Calculated properties

According to PBE, GeBiInTe<sub>4</sub> (P2, No. 3) has an In-site bond length averaged over the 6 nearest neighbours of 3.269 Å.
At the PBE+D3(BJ) level, ordered In<sub>2</sub>S<sub>1.5</sub>Te<sub>1.5</sub> (C2/m, No. 12) shows an In-site bond length averaged over the 6 nearest neighbours of 2.851 Å.
At the r2SCAN+rVV10 level, In<sub>4</sub>Sb<sub>2</sub>STe<sub>8</sub> (C2/m, No. 12) shows an In-site bond length averaged over the 6 nearest neighbours of 2.938 Å.
According to PBEsol, Ge<sub>2</sub>InSbTe<sub>5</sub> (Cm, No. 8) has an In-site bond length averaged over the 6 nearest neighbours of 2.995 Å.
According to PBE, In<sub>2</sub>Si<sub>2</sub>O<sub>7</sub> (C2/m, No. 12) has an In-site bond length averaged over the 6 nearest neighbours of 2.202 Å.